Calculations on Ge2SeTe in Pmc21 with OFR2 yield a hole mass (harmonic mean over directions) of 0.480 m_e.